Compound; Space group; System; Theory; Remark; Result
dimerized (100) surface of Si0.5Ge0.5 with (2×1) periodicity and one hydrogen atom adsorbed on each dimer atom; -; "C atom (in C12H15Ru; bonded to 2 H and 2 C; one of 2 alike) of reacted (benzene)(1,3-cyclohexadiene)ruthenium (turned into C12H15Ru (with H from the slab, on Si)), coverage 0.82 per nm²"; r²SCAN ΔSCF on r²SCAN+rVV10 geometries; "its lab check passed, but had no case like this; one random arrangement of the alloy; other products may be lower"; carbon 1s ionisation energy referred to the adsorbate-free surface's vacuum level after calibration against a single measured line 289.71 eV
adsorbate-free Cu (111) facet; -; "O atom (bonded to C, and to Cu of the surface; one of 2 alike) of intact adsorbed W(CO)6, coverage 1.14 per nm²"; r²SCAN+rVV10; at best metastable, as a reacted form is lower; "d_O-C 1.18 Å; oxygen–copper bond distance to the surface 2.38 Å; Δz above the uppermost heavy atom of the adsorbate-free surface 2.3 Å"
Pt; No. 225; free-standing wire, 0.44 nm across and running along [100],, 4 atoms per repeat; RPBE on rescaled PBEsol geometries; not checked against measurements; "energy ΔE above the bulk crystalline phase (T = 0 K) 1.691 eV atom⁻¹; surface excess energy based on nominal area at 0 K 1.92 J m-2"
gas-phase dissociative ionization e⁻ + Ta(NtBu)(OH) → Ta(NtBu)⁺ + OH + 2 e⁻; -; -; PBE0-D3(BJ)//ωB97X-D3(BJ); "not checked against measurements; a ground state's spin is unsure"; thermochemical threshold at 0 K 11.85 eV
krypton–gold neutral-atom pair in isolation; -; lowest electronic state found, spin-unrestricted; scalar-relativistic r²SCAN; -; "net number of unpaired spins at a separation of 0.8 Å 1; net number of unpaired spins at a separation of 0.9 Å 1; net number of unpaired spins at a separation of 1 Å 1; net number of unpaired spins at a separation of 1.1 Å 1; net number of unpaired spins at a separation of 1.2 Å 1; net number of unpaired spins at a separation of 1.3 Å 1"
adsorbed CH2NH on Ru(10-11); -; -; detailed balance with unit sticking on rev-vdW-DF2; this method missed its lab check on binding energies; "log10 of the thermal desorption rate constant k_des in s⁻¹ at 200 °C -7.9; log10 of the thermal desorption rate constant k_des in s⁻¹ at 300 °C -3.4; log10 of the thermal desorption rate constant k_des in s⁻¹ at 400 °C -0.3"
amorphous In-Ga-Zn oxide (In:Ga:Zn = 1:3:6); -; "Zn atom (bonded to 4 O; 3.48 Å from the defect) at an O vacancy (charge +2; the missing O was bonded to 2 Ga and 1 Zn; nearest metals Ga at 1.8 Å, Zn at 2.0 Å, Ga at 2.7 Å, Zn at 3.0 Å and Zn at 3.5 Å)"; LAK on r²SCAN geometries; "such values missed their lab check; a learned potential made the glass; includes a lasting rearrangement of the glass; the sign means little, as η is near 1"; ⁶⁷Zn quadrupolar coupling constant C_Q 21.4 MHz
low-density non-crystalline InGaZnO4 (mass density 5.53 g/cm³); -; "O atom (bonded to 2 In and 1 Ga; to 2 In and 2 Ga without the defect; 2.48 Å from the defect) at an O vacancy (charge +2; the missing O was bonded to 2 In and 1 Zn; nearest metals In at 2.2 Å, In at 2.4 Å, Zn at 2.6 Å, Zn at 3.7 Å and Zn at 3.7 Å)"; HSE06 on r²SCAN geometries; "such values missed their lab check; a learned potential made the glass"; oxygen-17 quadrupolar coupling C_Q -5.06 MHz